spinel tin nitride (Fd3̄m), geometry optimized with r2SCAN
functional: G0W0 from r2SCAN, plus r2SCAN's shift by spin-orbit coupling
calculated band gap: 1.6 eV
expt.: band gap 1.55 eV (γ, spinel)

rock-salt nickel oxide
functional: LDA
calculated band gap: 0.4 eV
expt.: band gap 4.2 eV (probably from optical gap)